Simulation summary

r2SCAN+rVV10 gives the reaction Zn(CH3)2(g) → ZnCH3* + CH3* (dissociative adsorption; ZnCH3 goes to the As atom and CH3 to the Ga atom) at a threefold atom at the trench's edge and the dimer atom that it bears (bare Ga and bare As) on clean (001) surface of GaAs in the β2(2×4) structure (periodic surface cell, 2.55 nm²) a Zn–As distance for the bond formed in the reaction, in the product of 2.33 Å and a C–Ga distance for the bond formed in the reaction, in the product of 1.96 Å.